Computed values

Crystal & Space group & System & Theory & Remark & Result \\
\hline
ZrSn2SSe5 & Cm & sheet, 2 layers & LDA & doubtful & electron affinity (EA) 5.84 eV \\
Bi2Mn2Ca(010) slab & P21/m & slab thickness = 4.0 Å & PBEsol & not the ground state & vacuum work function 4.13 eV \\